PBEsol gives the step running along the [-12-10] direction on the (10-10) facet of hexagonal cobalt metal (P6_3/mmc) ((20-21) vicinal slab, no reconstruction, step height 1 layer, terrace width 7.9 Å, short first interlayer spacing on the terrace, second-lowest-energy step-edge termination (PBEsol), minimum coordination number 6 at Co) a lowering of the step energy by relaxation (per period) of 126 meV, a number of missing neighbours per period (within 2.92 Å, beyond the terraces') of 3, a step period of 2.45 Å and a step height of 2.13 Å.